Computed values

Formula; Symmetry; Case; Functional; Remark; Result
bare Si(100), with buckled dimers (p(2×2)); -; "surface Si atom (bonded to 3 Si, and to As of the adsorbate; 0.2 Å below the adsorbate-free surface's top heavy atom) beside reacted AsH3 (split into AsH2 (on Si) and H (on Si)), coverage 0.85 per nm²"; HSE06 ΔSCF on r2SCAN+rVV10 geometries; "its lab check passed, but had no case like this; other products may be lower"; "Si 2p3/2 XPS binding energy referred to the vacuum level of the surface before adsorption and calibrated to a single measured peak 104.22 eV; binding energy offset of the silicon 2p3/2 photoemission peak from the substrate's own peak -0.07 eV"
the aqueous half-reaction [VOF3(H2O)2] + e⁻ ⇌ [VOF3(H2O)]⁻ + H2O; -; -; ωB97M-V/SMD//B3LYP-D4 with no outer waters and a literature proton hydration energy; "this method missed its lab check; the method's mean absolute error on like measurements is 0.49 V"; standard electrode potential relative to the standard hydrogen electrode (SHE) 1.29 V
Mn at the Cu(001)/TiN(001) coincidence interface; -; one impurity atom per 0.83 nm², near-coincidence match of 13:9 surface cells, in-plane rotation 33.7°, misfit accommodated by straining TiN 1.5% and 1.5%; r2SCAN; "not checked against measurements; an idealized interface, with no sites tried inside the TiN"; impurity segregation energy from substitutional solution in bulk copper, energetically most favourable site (negative if bound) -0.49 eV
bare Ru(0001); -; "reaction [C4H7O]* + Ru(tmm)(CO)3 → [C4H7O]Ru(tmm)(CO)2* + CO (Ru(tmm)(CO)3 = tricarbonyl(trimethylenemethane)ruthenium) at a full inhibitor layer of butanal (bound by butanal → C4H7O* + ½ H2; 3.8 per nm²), less one molecule per cell,, 1.57 nm² cell, gas at 10 Pa"; transition-state theory on rev-vdW-DF2//r2SCAN+rVV10; "not checked against measurements; from a constrained structure, not a true saddle; the separated products may be too high; with estimated vibrations"; "log10(r_net / s⁻¹) per site at 150 °C, competing reactions neglected -0.1; log10(r_net / s⁻¹) per site at 250 °C, competing reactions neglected 0.0; log10(r_net / s⁻¹) per site at 350 °C, competing reactions neglected 0.1"
bimolecular gas-phase addition step HCHO + MoO2I2 → Mo(HCOO)(OH)I2; -; -; PBE0-D3(BJ)//ωB97X-D3(BJ); not checked against measurements; enthalpy change at 298 K from the separated reactants to the singlet activated complex of step 2 of 2 185.0 kJ/mol
H2 adsorbed on Mo(110) with a precoverage of 1.7 (CH3)3CN nm⁻²; -; surface cell area 1.75 nm²; r2SCAN+rVV10//rev-vdW-DF2; "the same calculation in rev-vdW-DF2 missed its lab check on clean surfaces; it may split as it lands; the clean surface's cell may differ in width"; shift in adsorption energy vs. the clean surface (positive if weaker) 0.01 eV
product complex of the gas-phase oxygen transfer CrO2Cl2 + CO → CrOCl2 + CO2; -; singlet state; ωB97M-V//ωB97X-D3(BJ); "not checked against measurements; spin-contaminated"; H_rel (298 K, separated reactants as zero) -200.4 kJ/mol
two-atom system of uncharged Ge and Cd in free space; -; lowest-energy electronic solution found, vs. two non-interacting atoms; scalar-relativistic ωB97M-V; not checked against measurements; pair potential V(r) at r = 2.4 Å -0.404 eV
beta-Si3N4; P63/m; C on Si's site, charge +1, spin 1/2, about Cs symmetry; HSE06; -; "summed spin population Σρ(C) 0.00 electrons; summed spin population Σρ(N) 0.98 electrons; summed spin population Σρ(Si) 0.02 electrons"
ZB indium phosphide; -; F dopant on a P site; r2SCAN+rVV10 with HSE06 band edges; -; lowest thermodynamically stable charge state 0.00 e
wurtzite zinc oxide; -; Au at an interstitial site; DD-RSH-CAM + a hydrogenic model with r2SCAN's band mass; "a lower state may be missing; spin-orbit coupling matters here, and is left out; less sure for a partly filled d or f shell; the host's gap may be too wide; this method missed its lab check"; "(+/0) thermodynamic transition level above the valence band edge 3.91 eV; (+/0) thermodynamic transition level below the conduction band edge 0.03 eV"
hydroxylated m-HfO2(001) slab with 7.6 bridge-bonded OH per nm² of surface; -; adsorbed product of the step O-H* + MoO2Cl2 → O-MoO2Cl* + HCl, surface coverage 0.95 nm⁻²; r2SCAN on r2SCAN+rVV10 geometries; the product may have lower forms; vacuum-level shift upon adsorption (vs. the adsorbate-free surface) 0.62 eV
Al2O3 (amorphous); -; reaction Al-O + HF → Al-F + H-O of one molecule with one Al-O bond, at one 1.91 Å bond picked as typical, with the attacked Al bonded to 5 O, and the leaving O to 4 Al at angles of 91°, 92° and 156° to the bond, before the molecule comes; r2SCAN+rVV10; a learned potential made the glass; "Bader effective charge of the Al being attacked 2.50 e; Bader charge on the leaving O atom -1.68 e"
amorphous 2:3:1 indium-gallium-zinc oxide; -; "O atom (bonded to 2 In, 1 Ga and 1 Zn; 3.19 Å from the defect) at an O vacancy holding one H (charge +1; as H on metal; the missing O was bonded to 1 In and 2 Ga; nearest metals Ga at 2.0 Å, In at 2.0 Å, Ga at 2.4 Å, Ga at 3.5 Å and Zn at 3.5 Å)"; r2SCAN; "not checked against measurements; a learned potential made the glass; without the cell's charged background, about 0.2 eV higher per unit of positive charge; with the core hole its sign may differ"; "O 1s binding energy shift in the initial-state approximation, relative to the O mean in the pristine film 0.49 eV; initial-state O 1s core-level binding energy shift relative to the same atom in the defect-free structure -0.06 eV"
an O vacancy in amorphous In-Ga oxide (In:Ga = 1:1); -; mean over samples; HISS; "a learned potential made the glass; not checked against measurements"; migration energy for long-range transport measured from the global-minimum site, charge state +2 1.65 eV
elementary step SiCl3* + * → SiCl2* + Cl* on tetragonal WSi2(112) with Si termination; -; -; r2SCAN+rVV10//rev-vdW-DF2; the same calculation in rev-vdW-DF2 missed its lab check; activation barrier relative to the adsorbed reactant 0.26 eV